Calculated properties

In the lab, SiO2 (amorphous, fused silica) shows a bulk modulus of 38 GPa. SiO2 (space group I-42d) was studied in r2SCAN, where its incompressibility equals 26 GPa. Sm3Ga5HfO14 (space group P1) was studied in r2SCAN, where its incompressibility equals 103 GPa. Within r2SCAN, ScGaO3 (space group R3c) is found to have an incompressibility of 194 GPa. Within r2SCAN, Rh2O3 (space group Pbcn) is found to have an incompressibility of 263 GPa. Na2HgSiS4 (space group I-4) was studied in r²SCAN+rVV10, where its incompressibility equals 34 GPa. Experimentally, V2O5 (Pmmn) has a bulk modulus of 50 GPa. Within r2SCAN, V2O5 (space group Pna2_1) is found to have an incompressibility of 33 GPa. Within r2SCAN, AgAsF6 (space group R-3) (non-spin-polarized) is found to have an incompressibility of 17 GPa. double perovskite Ca2ScTaO6 was studied in r2SCAN, where its incompressibility equals 169 GPa. RbBrF2 (space group R-3m) was studied in r²SCAN+rVV10, where its incompressibility equals 26 GPa. Nb12AlSiSb2 (space group Fm-3) was studied in PBEsol, where its incompressibility equals 183 GPa. Na12MgTe3F8 (space group I-43m) was studied in r2SCAN, where its incompressibility equals 34 GPa. Within r²SCAN+rVV10, PdZrSe2S2 (space group R-3m) (non-spin-polarized) is found to have an incompressibility of 36 GPa.